Q: What does ωB97M(2)//PBE0-D3(BJ) give for the gas-phase reaction Ir(Me-amd)(C2H4)2 + NH3 → Ir(NH2)(C2H4)2 + HMe-amd (Me-amd: N,N'-dimethylacetamidinato) (remark: not checked against measurements)?
A: The reaction enthalpy change, ΔH_rxn (298 K) is 154.2 kJ mol⁻¹.

Task: estimate the r2SCAN-D4//ωB97X-D3(BJ) result for the gas-phase reaction Si(CH3)2(N(CH3)2)2 + Si(O)(OSiH3)3 → Si(CH2)(CH3)(N(CH3)2)2 + Si(OH)(OSiH3)3 (second reactant: a molecular model of a non-bridging oxygen, which is an Si-O radical; surface modeled: silica) (remark: not checked against measurements).
Answer: enthalpy change from reactants to products at 298 K -89.0 kJ mol⁻¹